First-principles data

Crystal; Space group; System; Functional; Remark; Result
SrFeP2O7; P21/c; (001) surface, ending in O over Sr; r2SCAN+U; -; outward relaxation of surface O atoms relative to the slab center -0.35 Å
Y₂.₅Lu₂.₅Ge₃; P6₃/mcm; configurationally random alloy; r²SCAN; -; "E_mix 7.1 meV/atom; interaction parameter Ω 0.045 eV per shared site; D_calc 7.60 g cm⁻³; excess volume relative to Vegard's law 0.1 %"
hexagonal ZnTe; P6₃mc; iodine dopant on a tellurium site, on the 2b lattice site, (x, y, z) = (1/3, 2/3, 0.84); HSE06; -; "(1+/0) CTL above the VBM 2.31 eV; (1+/0) CTL below the CBM 0.02 eV"
triclinic AgC₄NH₃I; P-1; -; r2SCAN+rVV10; -; average volume per atom 14 Å3/atom
Cu₀.₃₃₃Ag₂.₆₆₇PSe₄; Pmn2₁; configurationally random alloy; r²SCAN; -; "avg. NN spacing (Cu–Se) 2.44 Å; avg. NN spacing (Ag–Se) 2.68 Å"
monoclinic Ba₃As₁₄; P2₁/c; selenium dopant on an arsenic site, 4e site (0.39, 0.56, 0.82); r2SCAN+rVV10 with HSE06 band edges; -; full width at half maximum of the emission band at room temperature for hole capture at charge 0 0.35 eV
monoclinic ordered Hf₀.₅Zr₀.₅O₂; Pc; silicon dopant on a hafnium site neighboring a fluorine dopant on an oxygen site, alloy in an ordered configuration; HSE06; some electrons of F_O–Si_Hf(-3) may be the host's own; "metastable (3-/4-) CTL above the VBM 5.58 eV; metastable (3-/4-) CTL below the CBM 0.00 eV"
rhombohedral Gd₃ScO₆; R-3; (21-34) facet, outermost layer GdO, subsurface GdO and O, from the bulk band edges; HSE06; -; ionization potential (IP) 6.0 eV